Simulation summary

With HSE06@PBE, we obtain for a 2D slab of monoclinic Hf4PtS8Se2 (Cm, No. 8) (1-layer) a calculated minimum direct band gap of 1.780 eV.